Calculated properties

## Mg6HgMnO8 [P4/mmm]
r²SCAN+U results
formation energy: -2.44 eV/atom

## Ag6CuF12 [R-3]
r²SCAN results
formation energy: -1.39 eV/atom

## Al2S3 [R-3c]
r²SCAN+rVV10 results
formation energy: -1.23 eV/atom
observed: Al2S3 (P61): formation enthalpy -724 kJ/mol (single crystal, 298 K)

## Pd2CuBe [P4/mmm]
r²SCAN results
formation energy: -0.40 eV/atom

## Sr2Cu2ZnO2S2 [I4/mmm]
HSE results
formation energy: -1.58 eV/atom

## Ho3RuC4 [Immm]
r²SCAN results
formation energy: -0.46 eV/atom

## Sr5Sn2As6 [Pbam]
r²SCAN+rVV10 results
formation energy: -1.10 eV/atom

## SrHgAl [Pnma]
r²SCAN results
formation energy: -0.43 eV/atom

## Zr3Tc2Ga [P4/mmm]
r²SCAN results
formation energy: -0.54 eV/atom

## VIr8 [I4/mmm]
r²SCAN+rVV10 results
formation energy: -0.23 eV/atom

## CuMg2InS4 [Pmn2_1]
r²SCAN results
formation energy: -1.14 eV/atom

## Nb5Se2 [I4/mmm]
r²SCAN results
formation energy: -0.52 eV/atom

## Ba2PrAlSe5 [Cmc21]
r²SCAN+rVV10 results
formation energy: -2.00 eV/atom

## Ag2CuAsS4 [I-4]
r²SCAN results
formation energy: -0.19 eV/atom

## Ta2CoSi2 [C2/m]
r²SCAN results
formation energy: -0.60 eV/atom

## Y2Co15Al2 [R-3m]
r²SCAN results
formation energy: -0.13 eV/atom

## Rb2HgSnSe4 [I-42m]
r²SCAN results
formation energy: -0.88 eV/atom

## SrSn2O3 [Pnma]
HSE06+D3 results
formation energy: -1.87 eV/atom

## ZnIn2GeN4 [I-42m]
r²SCAN results
formation energy: -0.17 eV/atom

## Gd2TiO5 [Pnma]
r²SCAN results
formation energy: -3.66 eV/atom

## Mn3Co4Ga [I4/mmm]
r²SCAN results
formation energy: -0.16 eV/atom

## Cu2Ta4O11 [C2/c]
HSE results
formation energy: -2.49 eV/atom

## SrZnSe2 [P-4m2]
r²SCAN+rVV10 results
formation energy: -1.28 eV/atom

## Mn2FeSn3 [Cmmm]
r²SCAN results
formation energy: -0.02 eV/atom

## CdAlBiTe [Pca2_1]
r²SCAN+rVV10 results
formation energy: -0.24 eV/atom

## BiSiTe3 [P-31m]
vdW-DF-cx results
formation energy: -0.15 eV/atom

## BaCdSbF [P4/nmm]
r²SCAN results
formation energy: -2.03 eV/atom

## A15 Nb3In
r²SCAN results
formation energy: -0.05 eV/atom

## AlSiTe3 [P-31m]
HSE06+D3 results
formation energy: -0.33 eV/atom

## VO2(M1)
r²SCAN+U results
formation energy: -2.46 eV/atom
observed: formation enthalpy -172 kcal/mol (298 K)

## 2H-AgGaO2 [P6_3/mmc]
r²SCAN results
formation energy: -1.42 eV/atom

## Zr2O [P-3m1]
r²SCAN results
formation energy: -1.91 eV/atom